Calculated properties

r2SCAN gives a Zn atom (bonded to 4 O; 2.47 Å from the defect) at interstitial H (charge -1; as H on metal; nearest metals In at 1.8 Å, Zn at 2.5 Å, Ga at 2.9 Å, In at 3.1 Å and Ga at 3.1 Å) in amorphous InGaZnO4 generated with a cooling rate of 3 K/ps (remark: not checked against measurements; a learned potential made the glass; usually not the lowest form at this charge; includes a lasting rearrangement of the glass; without the cell's charged background, about 0.2 eV higher per unit of positive charge; with the core hole its sign may differ) an initial-state Zn 1s binding-energy shift (relative to its element's mean in the defect-free film) of 0.07 eV and an initial-state Zn 1s binding-energy shift (relative to the same atom without the defect) of 0.32 eV.

r²SCAN+rVV10 predicts that layered hexagonal (held flat) AlN with Be on 25% of the cation sites and Hf on 25% of the cation sites (stress-free, one quasi-random Al24Be12Hf12N48 cell) has an effective coordination number of Al of 4.2, a mean bond length of Al of 1.939 Å, an effective coordination number of Be of 2.8, a mean bond length of Be of 1.753 Å, an effective coordination number of Hf of 4.6 and a mean bond length of Hf of 2.079 Å.

LC-ωPBE-D3(BJ)/SMD//B3LYP-D4 gives the cleavage of the silicon–bromine bond by aqueous F⁻ on a halogen-etched silicon surface modeled as a Si(SiH3)3–Br cluster (no extra explicit H2O, [etchant] = 1 M, direct route, no adduct) (remark: this method missed its lab check; with so few waters the separated reactants lie too high, so the etchant seems too reactive) a Gibbs energy of the reactant complex relative to the separated reactants (25 °C) of 17.8 kJ/mol and a Gibbs energy of the product complex relative to the separated reactants (25 °C) of -105.0 kJ/mol.

ωB97M-V//ωB97X-D3(BJ) gives the bimolecular gas-phase exchange TiF4 + SnCl4 → TiClF3 + SnCl3F a Eckart tunneling factor at the highest transition state (100 °C) of 1, a Eckart tunneling factor at the highest transition state (200 °C) of 1, a Eckart tunneling factor at the highest transition state (300 °C) of 1 and a Eckart tunneling factor at the highest transition state (400 °C) of 1.

optB88-vdW on rev-vdW-DF2 geometries predicts that an ordered monolayer of the thiol C12H10S (R-SH → RS* + ½ H2, R = biphenyl-4-yl) on pristine Ta(110) (remark: not checked against measurements; a small difference, which magnifies errors) has a reaction energy per added molecule (on going from 4.35 to 5.21 per nm², negative if favourable) of -2.0 eV.

a mean-field microkinetic model on r²SCAN+rVV10//rev-vdW-DF2 (worse than guessing on published processes) gives thermal ALD of NiSi on Ni/Si-terminated NiSi(010) (axes b < a < c) from Ni(iPr-amd)2, then Si2Cl6, then H2 (doses: 10 Pa for 2 s then 100 Pa for 10 s then 100 Pa for 10 s, with 5 s purges, iPr-amd: N,N'-diisopropylacetamidinate) (remark: this model missed its lab check; growth from the precursor alone may be false; the precursor already loosens a ligand as it lands; the model has no sink for the precursor's carbon, so any that stays limits growth; saturation is unsure, as dense layers rebuild the surface; self-limited growth, off the film's composition, with solid C favoured) a net Ni growth per cycle (300 °C) of 0.65 atoms/nm² and a net Si growth per cycle (300 °C) of 0.00 atoms/nm².

PBE0-D3(BJ)//ωB97X-D3(BJ) predicts that the gas-phase dissociative ionization e⁻ + TiH(iPr)3 → Ti(iPr)3 + H⁺ + 2 e⁻ (remark: not checked against measurements) has a thermochemical threshold energy at 0 K of 16.35 eV.

G0W0@ωB97X-D3(BJ)//ωB97X-D3(BJ) gives gaseous AlCl3(NHMe2) (name: trichloro(dimethylamine)aluminium) (remark: not checked against measurements) a binding energy of occupied level 8 (counted from the highest, with levels of like energy grouped) of 14.8 eV, a binding energy of occupied level 9 (counted from the highest, with levels of like energy grouped) of 15.0 eV, a binding energy of occupied level 10 (counted from the highest, with levels of like energy grouped) of 15.5 eV, a binding energy of occupied level 11 (counted from the highest, with levels of like energy grouped) of 16.9 eV, a binding energy of occupied level 12 (counted from the highest, with levels of like energy grouped) of 17.8 eV and a binding energy of occupied level 13 (counted from the highest, with levels of like energy grouped) of 18.8 eV.